DFT results

Formula	System	Functional	Remark	Result
the reaction RuF* → Ru* + F* on Ru(0001) precovered with 9.8 NH per nm²	1.02 nm² cell	harmonic transition-state theory on rev-vdW-DF2	this method missed its lab check on clean surfaces' barriers; the barrier may be too high, as the path starts above the reactants' lowest state	decadic logarithm of the forward rate coefficient in s⁻¹ at 200 °C -3.7; decadic logarithm of the forward rate coefficient in s⁻¹ at 300 °C -0.8; decadic logarithm of the forward rate coefficient in s⁻¹ at 400 °C 1.2
the reaction SiClF2* → SiF2* + Cl* on Si-terminated Mo5Si3(110)	-	harmonic transition-state theory on rev-vdW-DF2	this method missed its lab check on barriers	decadic logarithm of the forward rate coefficient in s⁻¹ at 200 °C 9.7; decadic logarithm of the forward rate coefficient in s⁻¹ at 300 °C 10.2; decadic logarithm of the forward rate coefficient in s⁻¹ at 400 °C 10.6; log10 of the backward rate constant in site⁻¹ s⁻¹ at 300 °C and unit coverages 4.5
elementary step CCHCH₂CHCCH₂CH₂CO* + O* → CCHCH₂CHCCHCH₂CO* + OH* on Ir(111)	-	harmonic transition-state theory on r2SCAN+rVV10//rev-vdW-DF2	the same calculation in rev-vdW-DF2 missed its lab check on barriers	log10 of the forward rate constant in s⁻¹ at 200 °C, per site at unit coverages 0.3; log10 of the forward rate constant in s⁻¹ at 300 °C, per site at unit coverages 2.6; log10 of the forward rate constant in s⁻¹ at 400 °C, per site at unit coverages 4.2; log10 of the backward rate constant in site⁻¹ s⁻¹ at 300 °C and unit coverages 3.2
reaction Ti(NH3)CpCl3* → Ti(NH3)CpCl2* + Cl* on N/Ti-terminated TiN(100)	-	harmonic transition-state theory on r2SCAN+rVV10//rev-vdW-DF2	the same calculation in rev-vdW-DF2 missed its lab check on barriers	decadic logarithm of the forward rate coefficient in s⁻¹ at 200 °C 7.5; decadic logarithm of the forward rate coefficient in s⁻¹ at 300 °C 8.5; decadic logarithm of the forward rate coefficient in s⁻¹ at 400 °C 9.2; log10 of the backward rate constant in site⁻¹ s⁻¹ at 300 °C and unit coverages 10.6
H-transfer step from adsorbed CH₃CH(CH₃)NC(CH₃)NC(CH₂)CH₂ to the Cu(111) surface, CH₃CH(CH₃)NC(CH₃)NC(CH₂)CH₂* → CH₃CH(CH₂)NC(CH₃)NC(CH₂)CH₂* + H*	-	harmonic transition-state theory on RPBE//rev-vdW-DF2	-	decadic logarithm of the forward rate coefficient in s⁻¹ at 200 °C -2.1; decadic logarithm of the forward rate coefficient in s⁻¹ at 300 °C 0.5; decadic logarithm of the forward rate coefficient in s⁻¹ at 400 °C 2.3; log10 of the backward rate constant in site⁻¹ s⁻¹ at 300 °C and unit coverages 7.3
O-transfer step from adsorbed CO₂ to the Ni(111) surface, CO₂* → CO* + O*	-	harmonic transition-state theory on RPBE//rev-vdW-DF2	-	decadic logarithm of the forward rate coefficient in s⁻¹ at 200 °C -0.1; decadic logarithm of the forward rate coefficient in s⁻¹ at 300 °C 1.8; decadic logarithm of the forward rate coefficient in s⁻¹ at 400 °C 3.2; log10 of the backward rate constant in site⁻¹ s⁻¹ at 300 °C and unit coverages -0.5; log10 of the reactive sticking coefficient at 300 °C -12.8
step from cyclo[C(CH₂CH₂)CHCHCHCH]* and O* (initial state) to cyclo[C(CHCH₂)CHCHCHCH]* and OH* (final state) on the Mo(110) facet	-	harmonic transition-state theory on rev-vdW-DF2	this method missed its lab check on barriers	log10 of the forward rate constant in s⁻¹ at 200 °C, per site at unit coverages 2.9; log10 of the forward rate constant in s⁻¹ at 300 °C, per site at unit coverages 4.8; log10 of the forward rate constant in s⁻¹ at 400 °C, per site at unit coverages 6.1; log10 of the backward rate constant in site⁻¹ s⁻¹ at 300 °C and unit coverages 6.5
Cl-transfer step from adsorbed AlCl₂ to the Rh(111) surface, AlCl₂* → AlCl* + Cl*	-	harmonic transition-state theory on optB88-vdW//rev-vdW-DF2	the same calculation in rev-vdW-DF2 missed its lab check on barriers	decadic logarithm of the forward rate coefficient in s⁻¹ at 200 °C 10.3; decadic logarithm of the forward rate coefficient in s⁻¹ at 300 °C 10.7; decadic logarithm of the forward rate coefficient in s⁻¹ at 400 °C 11.0; log10 of the backward rate constant in site⁻¹ s⁻¹ at 300 °C and unit coverages 9.7
scission of surface-bound N₂ to 2 surface-bound N atoms on the Al/Co termination of CoAl(110)	-	harmonic transition-state theory on optB88-vdW//rev-vdW-DF2	the same calculation in rev-vdW-DF2 missed its lab check on barriers	decadic logarithm of the forward rate coefficient in s⁻¹ at 200 °C -9.7; decadic logarithm of the forward rate coefficient in s⁻¹ at 300 °C -5.9; decadic logarithm of the forward rate coefficient in s⁻¹ at 400 °C -3.2; log10 of the backward rate constant in site⁻¹ s⁻¹ at 300 °C and unit coverages -10.3; log10 of the reactive sticking coefficient at 300 °C -14.0
the reaction SiCl2I* → SiClI* + Cl* on Si-terminated tetragonal WSi2(112)	-	harmonic transition-state theory on rev-vdW-DF2	this method missed its lab check on barriers; the saddle has no imaginary mode on a rigid slab	decadic logarithm of the forward rate coefficient in s⁻¹ at 200 °C 11.7; decadic logarithm of the forward rate coefficient in s⁻¹ at 300 °C 11.8; decadic logarithm of the forward rate coefficient in s⁻¹ at 400 °C 11.8; log10 of the backward rate constant in site⁻¹ s⁻¹ at 300 °C and unit coverages 7.7
the reaction SiFN(CH3)2* → SiN(CH3)2* + F* on Si-terminated hexagonal MoSi2(10-11)	-	harmonic transition-state theory on rev-vdW-DF2	this method missed its lab check on barriers	decadic logarithm of the forward rate coefficient in s⁻¹ at 200 °C 5.3; decadic logarithm of the forward rate coefficient in s⁻¹ at 300 °C 6.8; decadic logarithm of the forward rate coefficient in s⁻¹ at 400 °C 7.9; log10 of the backward rate constant in site⁻¹ s⁻¹ at 300 °C and unit coverages 6.4
OH* → H* + O* on Al-terminated γ-TiAl(110)	-	harmonic transition-state theory on optB88-vdW//rev-vdW-DF2	the same calculation in rev-vdW-DF2 missed its lab check on barriers	decadic logarithm of the forward rate coefficient in s⁻¹ at 200 °C 8.9; decadic logarithm of the forward rate coefficient in s⁻¹ at 300 °C 9.6; decadic logarithm of the forward rate coefficient in s⁻¹ at 400 °C 10.1; log10 of the backward rate constant in site⁻¹ s⁻¹ at 300 °C and unit coverages -3.5
dissociation of adsorbed SiClCH₃ into adsorbed CH₃ and SiCl on the Si-terminated C54 TiSi₂(111) surface	-	harmonic transition-state theory on optB88-vdW//rev-vdW-DF2	the same calculation in rev-vdW-DF2 missed its lab check on barriers	decadic logarithm of the forward rate coefficient in s⁻¹ at 200 °C -1.0; decadic logarithm of the forward rate coefficient in s⁻¹ at 300 °C 1.4; decadic logarithm of the forward rate coefficient in s⁻¹ at 400 °C 3.1; log10 of the backward rate constant in site⁻¹ s⁻¹ at 300 °C and unit coverages 6.2
HCO(ads) → CO(ads) + H(ads) on Si-terminated CoSi₂(111)	-	harmonic transition-state theory on rev-vdW-DF2	this method missed its lab check on barriers	decadic logarithm of the forward rate coefficient in s⁻¹ at 200 °C 4.2; decadic logarithm of the forward rate coefficient in s⁻¹ at 300 °C 5.9; decadic logarithm of the forward rate coefficient in s⁻¹ at 400 °C 7.1; log10 of the backward rate constant in site⁻¹ s⁻¹ at 300 °C and unit coverages -0.6
reaction Ni(iPr-amd)2* + H* → Ni(iPr-amd)* + HiPr-amd* on Al/Ni-terminated NiAl(110)	HiPr-amd: N,N'-diisopropylacetamidine, iPr-amd: N,N'-diisopropylacetamidinate	harmonic transition-state theory on rev-vdW-DF2	this method missed its lab check on barriers; the saddle is only one stage's, and another may be higher; DFT didn't follow the whole path	log10 of the forward rate constant in s⁻¹ at 200 °C, per site at unit coverages 7.7; log10 of the forward rate constant in s⁻¹ at 300 °C, per site at unit coverages 8.6; log10 of the forward rate constant in s⁻¹ at 400 °C, per site at unit coverages 9.2; log10 of the backward rate constant in site⁻¹ s⁻¹ at 300 °C and unit coverages -2.6
elementary step *NH₂ + *O → *NH + *OH on the Si-terminated (011) surface of PtSi (b < a < c setting)	-	harmonic transition-state theory on rev-vdW-DF2	this method missed its lab check on barriers; the surface itself rearranges	log10 of the forward rate constant in s⁻¹ at 200 °C, per site at unit coverages 9.1; log10 of the forward rate constant in s⁻¹ at 300 °C, per site at unit coverages 9.7; log10 of the forward rate constant in s⁻¹ at 400 °C, per site at unit coverages 10.1; log10 of the backward rate constant in site⁻¹ s⁻¹ at 300 °C and unit coverages 12.4